DFT results

compound, symmetry, system, functional, "distance from the Na atom to its nearest neighbour, S (charge -1) [Å]", displacement of the Na atom from the lattice site (charge -1) [Å]
galena (PbS), "Fm-3m, cubic", Pb-site Na (Na_Pb), DFT-HSE06, 2.98, 0.00